Calculated properties

Within r2SCAN, the (211) surface of Sr2Al3O6 (space group I-43m) (remark: may be polar) is found to have a surface energy of 1.2 J/m².
Within r2SCAN, a (112̄2)-oriented Ba₂₃Pb(BO₃)₈P₈ surface (space group P3m1, #156) is found to have a surface energy of 0.6 J/m².
a (011̄2)-oriented Sc₅Hf₂Ta₃Os₁₀ surface (space group R3̄m, #166) was studied in r2SCAN, where its surface energy equals 3.1 J/m².
a (101̄2)-oriented LuHgHf₂N₂ surface (space group P6₃/mmc, #194) was studied in r2SCAN, where its surface energy equals 1.8 J/m².
a (010)-oriented TiNb₂B₄ surface (space group Immm, #71) was studied in r2SCAN, where its surface energy equals 3.5 J/m².
The (11-1) surface of SiTeS (space group Cc) was studied in r2SCAN+rVV10 (remark: may be polar), where its surface energy equals 0.6 J/m².
a (010)-oriented ScH₂I surface (space group Pcca, #54) was studied in r2SCAN, where its surface energy equals 0.0 J/m².
a (0001)-oriented CsSc₄O₂N₃ surface (space group R3̄m, #166) was studied in r2SCAN+rVV10 (remark: may be polar), where its surface energy equals 1.9 J/m².